DFT results

Within r2SCAN, cobalt on the Ni sublattice at the Σ3 (112)[11̄0] symmetric tilt grain boundary in NiAl with the CsCl structure (GB solute coverage = 4.98 atoms nm⁻²) (remark: the solute's site lies off the boundary plane) is found to have a nearest-neighbor Co-Al distance (shortest) of 2.44 Å, a nearest-neighbor Co-Ni distance (shortest) of 2.85 Å and an increase in normal expansion over the pure, solute-free grain boundary of 0.01 Å.